hydroxylated bixbyite Y2O3(111), with 3.1 bridging OH per nm², surface O atom (bonded to 3 Y, and to Si of the adsorbate; level with the adsorbate-free surface's top heavy atom) beside the adsorbed product of the step O-H* + SiMe3(NMe2) → O-SiMe3* + HNMe2, coverage 0.52 per nm² / r2SCAN+rVV10 (remark: the product may have lower forms) / shortest O–Y bond 2.39 Å / largest bond length d(O–Y) 2.94 Å / O–Si bond length to the adsorbate 1.63 Å